Calculated properties

Calculations on the La-Y-Cd compound LaY2Cd [Pmm2, #25] (on the lattice of LaY2In) with PBEsol yield a mean distance to the nearest neighbour of 3.254 Å and a mean distance from the Cd site to its 12 nearest neighbours of 3.429 Å.
Calculations on magnesium zinc tin oxide (MgZnSn2O6) [R3, #146] with PBEsol yield a volume of 11.4 Å³ per atom.
With HSE06, we obtain for the Rh-Pt compound RhPt5 [Cmmm, #65] a volume of 14.9 Å³ per atom.
With PBEsol, we obtain for RbBrF2 [P6_3/mmc, #194] an electron effective mass of 1.08 electron masses.
Calculations on NiPdSi4 [P4/mmm] with MS0 (remark: doubtful) yield a density of states within about 0.4 eV of the Fermi level of 0.291 states/eV per atom.
With r2SCAN, we obtain for Cd4STe3 [R3m] a volume of 32.6 Å³ per atom.
With PBEsol, we obtain for the Zr-Pt-Zn compound ZrPtZn [P-62m, #189] a formation energy of -0.83 eV per atom.
Calculations on antiperovskite Ca3SnO with HSE06 yield a lowest optical phonon at the zone centre (negative if imaginary) of 114.1 cm⁻¹.
Calculations on GeSi3 [P-4m2, #115] (at 2 GPa) with r2SCAN yield a lowest optical phonon at the zone centre (negative if imaginary) of 125.5 cm⁻¹, a mean lattice thermal conductivity at 300 K of 92.05 W/(m K), a lattice thermal conductivity across the c axis at 300 K of 97.73 W/(m K) and a mean lattice thermal conductivity at 300 K with a single isotope of each element of 103.1 W/(m K). Measurements on Si0.75Ge0.25 (alloy, amorphous) find a thermal conductivity of 0.76 W/(m K) (298 K, cross-plane, sputtered film) and a thermal conductivity of 0.76 W/(m K) (298 K, sputtered film, out-of-plane).
Calculations on SnSiO4 [Cmmm, #65] (+3% biaxial strain in the (010) plane) with HSE06+BSE yield a refractive index at 589 nm with excitons of 2.033.
Calculations on InAl2AsBi2 [P3m1, #156] with PET-MAD-S 1.6 (machine-learned potential) yield an elastic constant C44 of 23.45 GPa, a Poisson's ratio (Hill average) of 0.281, a longitudinal speed of sound in a polycrystal of 3.653 km/s, a transverse speed of sound in a polycrystal of 2.015 km/s and an elastic Debye temperature of 213.1 K.
With PBEsol, we obtain for sodium tin gallium fluoride (NaSnGaF6) [P312, #149] a static dielectric constant of 14.9.
Calculations on the Ti-Ir-In compound TiIr2In [P4/mmm, #123] (on the lattice of ScIr2In) with PBEsol+DMFT yield a largest lasting moment of a d shell in the paramagnet of 0.194 μB, a largest instantaneous moment of a d shell of 1.531 μB and a mass enhancement of the quasiparticles of 1.136.
Calculations on Bi2S2Se [Immm] with LDA (remark: doubtful) yield an electron effective mass of 0.16 electron masses.
Calculations on the Sc-Zr-Cd compound Sc2Zr2Cd [I4/mmm, #139] with TM yield a calculated band gap of 0.00 eV.
Calculations on the Sr-Mg-Pd compound SrMgPd6 [P4/mmm, #123] with PBEsol yield a volume of 16.4 Å³ per atom.
With r²SCAN+SOC, we obtain for the Mn-Co-Pt compound MnCo2Pt [P4/mmm, #123] a magnetic moment of 2.01 μB per atom.
Calculations on Al2NP [P3m1, #156] with MACE-MPA-0 (machine-learned potential) (remark: without LO-TO splitting) yield a highest zone-center phonon of 717 cm⁻¹.
With optB86b-vdW+U, we obtain for calcium nickel oxide (CaNi4O8) [R-3m, #166] (+1.5% biaxial strain in the (0001) plane, other dimensions held) a calculated band gap of 0.56 eV.
With MACE-MPA-0 (machine-learned potential), we obtain for cesium barium tin telluride (Cs2BaSn2Te4) [C2/m, #12] a volume of 44.4 Å³ per atom.
With SevenNet-0 (machine-learned potential), we obtain for the Ti-Nb-In compound TiNb6In [Pm-3, #200] (remark: without LO-TO splitting) a highest zone-center phonon of 198 cm⁻¹.
With HISS+SOC, we obtain for barium strontium hafnium oxide (Ba2SrHf2O7) [I4/mmm, #139] a calculated smallest direct gap of 5.954 eV.
Calculations on the Cs-Na-Au-Bi compound CsNa2Au3Bi2 [R-3m, #166] with LAK (remark: doubtful: it relaxed to a cell whose proportions differ from the given one's by over 8%) yield a formation energy of -0.40 eV per atom.
Calculations on Ge3C [R-3m, #166] (+1.6% biaxial strain in the (0001) plane) with HSE06 yield a calculated band gap of 0.00 eV.